Simulation summary

Calculations on thermal ALD of NbSi2 on Si-terminated NbSi2(10-12) from NbCp(CO)4, then Si2Cl6, then H2 (doses: 10 Pa for 2 s then 100 Pa for 10 s then 100 Pa for 10 s, with 5 s purges) with a mean-field microkinetic model on rev-vdW-DF2 (worse than guessing on published processes) (remark: this model missed its lab check; the model has no sink for the precursor's carbon, so any that stays limits growth; saturation is unsure, as dense layers rebuild the surface; no growth of NbSi2, with solid SiC favoured; that may be false, as this functional puts deposition too far uphill) yield a net growth per cycle of niobium at a deposition temperature of 400 °C of 0.00 atoms/nm² and a net growth per cycle of silicon at a deposition temperature of 400 °C of 0.00 atoms/nm².